Computed values

r2SCAN meta-GGA predicts that BaZr4N6 in Cmcm has an electron effective mass along a of 0.42 m₀, an electron effective mass m$_{e}$* along the c direction of 1.9 m₀ and an effective electron mass in the b direction of 2.2 m₀.
r2SCAN meta-GGA predicts that rhombohedral PuBe$_{2}$Ba$_{2}$O$_{6}$ in R-3m has a valence-band effective DOS at 300 K of 1.1e+21 cm^-3, a splitting between the top valence band and the next same-spin band of 0.08 eV and an energy distance to the opposite-spin VBM of 1.52 eV.
r2SCAN meta-GGA gives the 119Sn Mössbauer spectrum of rhombohedral SnAl$_{2}$MgO$_{6}$ in R3 a tin isomer shift referenced to SnO$_{2}$ or CaSnO$_{3}$ of 0.20 mm/s, a quadrupole splitting (QS) at the Sn site of -0.47 mm/s, a principal EFG component V$_{zz}$ at the Sn site of 5.67 ×10²¹ V/m² and an EFG asymmetry (Sn) of 0.00.
r2SCAN meta-GGA gives tetragonal Sn$_{2}$Ag in I4/mcm an unscreened Drude plasma energy of 7.11 eV, an unscreened plasma energy (minimum over polarisation directions) of 7.01 eV, a lowest plasmon frequency of 12.16 eV, a −ε′/ε″ (633 nm) of 0.98, a solar absorptance at zero transmittance of 21 % and a luminous transmittance of a 10 nm thick film of 14 %.
r²SCAN+rVV10 gives monoclinic Zn$_{2}$Ba$_{3}$As$_{2}$P$_{2}$ in C2/m an average partial charge on barium by Bader partitioning of 1.31 e, an average partial charge on zinc by Bader partitioning of 0.48 e, an average partial charge on arsenic by Bader partitioning of -1.09 e and an average partial charge on phosphorus by Bader partitioning of -1.37 e.
r2SCAN meta-GGA gives monoclinic ThCu$_{2}$Ca$_{2}$S$_{5}$ in C2/m an average partial charge on calcium by Bader partitioning of 1.55 e, an average partial charge on copper by Bader partitioning of 0.43 e, an average partial charge on thorium by Bader partitioning of 2.28 e and an average partial charge on sulfur by Bader partitioning of -1.25 e.
r2SCAN meta-GGA gives tetragonal VNiAg$_{2}$S$_{4}$ in P-42m a principal EFG component V$_{zz}$ at the V site of -4.76 ×10²¹ V/m², an EFG asymmetry (V) of 0.00, a V quadrupolar coupling constant C$_{Q}$ (absolute value) of 5.98 MHz, a highest NQR transition frequency for V of 1.28 MHz, a principal EFG component V$_{zz}$ at the S site of -3.74 ×10²¹ V/m² and an EFG asymmetry (S) of 0.82.
r²SCAN+rVV10 gives tetragonal CoCaP in P4/nmm an average partial charge on calcium by Bader partitioning of 1.26 e, an average partial charge on cobalt by Bader partitioning of 0.03 e and an average partial charge on phosphorus by Bader partitioning of -1.30 e.
r2SCAN meta-GGA gives Mg6Pd5Bi in Immm a calculated bandgap of 0.0 eV.
r²SCAN shifted to the HSE06 gap gives orthorhombic MnMgLa$_{2}$Se$_{5}$ in Cmc2$_{1}$ a static index of refraction (electronic only) of 2.71, a high-frequency dielectric constant ε$_{∞}$ of 7.36, a 589 nm refractive index of 3.01, a long-wavelength birefringence of 0.020, a birefringence Δn at 589 nm of 0.014 and a direct absorption edge (α = 1 μm⁻¹) of 2.19 eV.
r²SCAN+U+rVV10 gives triclinic MnLiH$_{4}$P$_{4}$O$_{14}$ in P-1 a per-atom electron population of the occupied Mn(3d) states of 4.8, an occupied Mn 3d band centre relative to the VBM of -3.27 eV, a per-atom electron population of the occupied H(1s) states of 0.4, an occupied H 1s band centre relative to the VBM of -7.73 eV, a per-atom electron population of the occupied P(3p) states of 1.1 and an occupied P 3p band centre relative to the VBM of -5.93 eV.
r2SCAN meta-GGA predicts that orthorhombic Zn$_{5}$AgPd in Imma has a volume-specific absorption cross-section σ$_{abs}$/V of a small sphere in H₂O (400–700 nm) of 17 μm²/μm³ and a volume-specific absorption cross-section σ$_{abs}$/V of a small sphere in H₂O (700–1350 nm) of 3.7 μm²/μm³.